Calculated properties

According to hybrid DFT (HSE06), Cd on Ga's site next to In on Ga's site in wurtzite GaN [P63mc] (charge +1, spin 1, about C1 symmetry, nucleus: Ga with 4 N at 1.93 to 1.96 Å, 1.96 Å from the atom with the most spin) has a ⁶⁹Ga quadrupole coupling constant of 14.2 MHz, a η of 0.02, a local spin population from Voronoi analysis of -0.003 electrons, a s-orbital spin population in the atom's PAW sphere of -0.005 electrons, a PAW-sphere p spin population of the atom of -0.004 electrons and an integrated d spin density inside the atomic PAW sphere of 0.008 electrons. At the r2SCAN on HSE06 geometries level, Mg on Ga's site next to N on O's site in beta-Ga2O3 [C2/m] (charge +3, spin 1/2, on the O site with 3 Ga at a mean 1.91 Å and the Ga site with 6 O at a mean 2.00 Å, about C1 symmetry, nucleus: Ga with 4 O at 1.77 to 1.98 Å, 2.58 Å from the atom with the most spin) shows a ⁶⁹Ga quadrupole coupling constant of 50.7 MHz and a local spin population from Voronoi analysis of 0.015 electrons. According to PBEsol on HSE06 geometries, a substitutional Os impurity at the Ga site in monoclinic indium gallium zinc oxide (InGaZnO4) [P2/m, monoclinic] (Ga and Zn ordered in rows, charge 0, spin 3/2, about Cs symmetry, nucleus: Ga with 5 O at 1.92 to 2.00 Å, 3.19 Å from the atom with the most spin) has a ⁶⁹Ga quadrupole coupling constant of 14.9 MHz and a local spin population from Voronoi analysis of -0.004 electrons. According to r2SCAN on HSE06 geometries, the Ga–vacancy complex (Ga(Al)–v(Al)) in wurtzite AlN (charge 0, spin 3/2, about Cs symmetry, nucleus: Ga with 4 N at 1.92 to 1.95 Å, part of the defect, 3.75 Å from the atom with the most spin) has a ⁶⁹Ga quadrupole coupling constant of -7.66 MHz and a local spin population from Voronoi analysis of -0.003 electrons. According to r2SCAN on HSE06 geometries, the Ga–N complex (Ga(Sn)–N(O)) in rutile SnO2 (charge -1, spin 1/2, about C2v symmetry, nucleus: Ga with 5 O at 1.98 to 2.04 Å and 1 N at 2.03 Å, part of the defect, 2.03 Å from the atom with the most spin) (remark: the sign means little, as η is near 1) has a ⁶⁹Ga quadrupole coupling constant of 16.9 MHz.